{"formula": "CsLiAg4Bi2", "sg": "P3m1", "xc": "PBEsol", "density of states N(E) averaged over approximately E_F ± 0.2 eV [states/eV per atom]": 0.340}